DFT results

* tetragonal BaAu4ZnIn [I-4m2, tetragonal]: HSE06 (remark: without LO-TO splitting) highest zone-center phonon 174 cm⁻¹